Computed values

r²SCAN+rVV10 predicts that HgZn2BeTe4 (space group P-4m2) has a bulk elastic modulus of 52 GPa.